First-principles data

KLuZnTe3 (Cmcm), (011) surface by r²SCAN+rVV10 => surface energy σ 0.43 J m-2
CePtGe2 (Immm) by r2SCAN => largest atomic magnetic moment 1.04 Bohr magnetons, volume magnetization μ0M 0.04 T, absolute value of the spin polarization at EF 5 %, magnetic energy difference ΔE = E_other − EFM (lowest-energy other order) -29 meV per magnetic atom
GaInTe (P3m1) by r2SCAN => formation energy from the elements -0.19 eV atom⁻¹
CuLaBaS3 (Pnma) by r²SCAN+rVV10 => net spin moment 0.00 μ_B/atom
Ag4CdGe2S7 (Cc), (100) surface by r²SCAN+rVV10 => surface energy σ 0.50 J m-2
skutterudite CoAs3 (Im-3), interstitial Cu by a hydrogen-like model (on r²SCAN's band mass) (remark: a hydrogen-like estimate) => acceptor transition level of the defect above the valence band maximum (HSE06) 0.00 eV, HSE06 depth of the defect's deepest level from the nearer band edge 0.00 eV
Cd8Be8Ge16SbP31 (P1) by r²SCANh => calculated bandgap 1.63 eV
Ni7Si16As (Fm-3m) by r2SCAN => net spin moment 0.00 μ_B/atom